r2SCAN run on GaAs:Te (F-43m, N_Te = 8.1×10²⁰ cm⁻³, 3.7% of As sites), periodic array of neutral dopants, at the undoped r2SCAN lattice, site symmetry -43m (remark: not checked against measurements) finished: avg. NN bond length at the Te atom = 2.669 Å, Te off-centering distance = 0.00 Å, mean nearest-neighbour distance at the substitution site in the pristine host = 2.454 Å
ωB97M-V//ωB97X-D3(BJ) run on gas-phase dissociation Zr(NHMe)4⁻ → Zr(NHMe)3 + NHMe⁻ (remark: not checked against measurements; more diffuse functions might bind the anion more; the ion is at best metastable) finished: ΔE of dissociation at 0 K = 3.00 eV
RPBE + transition-state theory with a kT/h prefactor run on regular Al-O bond near the interface of Al2O3 on cation-terminated In0.5Ga0.5As(001), 1.3 Å into the amorphous Al2O3 from interface 1, the upper cation-terminated (001) face of In0.5Ga0.5As against Al2O3, total charge 0, reaction: among the atoms of Al-O + H2, a step that breaks Ga-O, O-Al, O-Al and H-H and forms Ga-H, In-O and O-H (remark: one path at one site in one model; a more direct path may be much lower; not checked against measurements) finished: log10(k_rev/s⁻¹) with zero-point energy correction at 125 °C = 2.6, log10(k_rev/s⁻¹) with zero-point energy correction at 400 °C = 7.0
r2SCAN run on amorphous In-Ga-Zn-O (In:Ga:Zn = 10:1:1), O atom (neighbours Ga at 1.88 Å (which has 4 O), In at 2.09 Å (5 O), In at 2.18 Å (5 O), In at 2.58 Å (6 O); 2.48 Å from the defect) at an O vacancy (charge +2; the missing O was bonded to 3 In; nearest metals In at 2.3 Å, In at 2.3 Å, In at 2.5 Å, In at 3.1 Å and In at 3.2 Å) (remark: such values missed their lab check; a learned potential made the glass) finished: oxygen-17 quadrupolar coupling C_Q = 3.30 MHz, EFG tensor asymmetry = 0.53
PBEsol run on otherwise H-terminated Ge(001)-2×1, band of the umbrella of SiH3 bonded to Ge (2 modes per cell) at the reacting site after the step Si2H6(g) → SiH3* + SiH3* (at the two atoms of one dimer (bare Ge and bare Ge)), 2.6 nm² cell (remark: not checked against measurements; the product may have lower forms) finished: IR intensity per cell with the field normal to the surface = 190 km/mol
HSE06-D3(BJ)//r2SCAN+rVV10 run on surface-fluorinated β-Ga2O3(010), 11.6 F nm⁻², reaction Ga* + 3 F* + Hhfac(g) → Ga vacancy + GaF2(hfac)(g) + HF(g) at a top Ga atom (originally bonded to 3 F and 2 O), 1.37 nm² cell (remark: r2SCAN+rVV10 missed its lab check on which materials etch; the surface is metastable, as it has a lower form) finished: ΔE_rxn per atom removed (overall reaction) = 3.53 eV
LAK on r2SCAN geometries run on amorphous In-Ga-Zn-O (In:Ga:Zn = 4:2:3), O atom (bonded to 2 In, 1 Ga and 1 Zn; 2.61 Å from the defect) at an O vacancy holding one H (charge -1; as H on metal; the missing O was bonded to 1 In, 1 Ga and 1 Zn; nearest metals Ga at 1.4 Å, In at 1.8 Å, Zn at 2.2 Å, In at 3.2 Å and Zn at 3.3 Å) (remark: such values missed their lab check; a learned potential made the glass; it may ionize in a larger cell; metals trap two of the electrons, and in HSE06 such forms are almost never as stable as charge +1) finished: oxygen-17 quadrupolar coupling C_Q = 2.12 MHz
PBEsol ΔSCF on r2SCAN+rVV10 geometries run on (101) surface of α-cristobalite SiO2 bearing 2.4 trimethylsiloxy and 2.4 OH groups per square nanometer, C atom (in CO2; bonded to 2 O, and to C of the surface) of reacted CO2 (turned into C2H3O2 (with CH3 from the slab, on Si)), coverage 0.61 per nm² (remark: its lab check passed, but had no case like this; one of several forms of this termination; other products may be lower; less sure, as electrons probably drifted into a level that the hole pulls down) finished: C 1s BE (vs. E_vac of the adsorbate-free surface, one-point calibration to experiment) = 293.93 eV